DFT results

With r2SCAN+D3(BJ), we obtain for a (100)-oriented TaNa$_{2}$RbSe$_{4}$ surface in I-42m (11.3 Å thin film) an E$_{vac}$ − E$_{VBM}$ of 6.04 eV.

With DFT-PBEsol, we obtain for a neutral Al-on-Zr antisite in Zr3Ir2RhAl3 in P31m (27-atom cell) a N(E) within ~0.4 eV of E$_{F}$ of 0.577 states/eV per atom.